Calculated properties

When the S–W complex (SO–WHf) in m-hafnium oxide (charge -1, spin 3/2, on the O site with 3 Hf at a mean 2.08 Å, about C1 symmetry, nucleus: Hf with 7 O at 2.05 to 2.31 Å, 3.13 Å from the atom with the most spin) is calculated with PBEsol on HSE06 geometries, the net spin on the atom (in its Voronoi cell) is 0.014 electrons.

We ran r2SCAN on HSE06 geometries on Nb on Si's site in 4H-SiC [P63mc] (4H polytype, charge 0, spin 1/2, on the quasi-cubic site of Si, about C1 symmetry, nucleus: Si with 4 C at 1.86 to 1.91 Å, 3.02 Å from the atom with the most spin) (remark: not fully relaxed) and found that its net spin on the atom (in its Voronoi cell) is 0.014 electrons.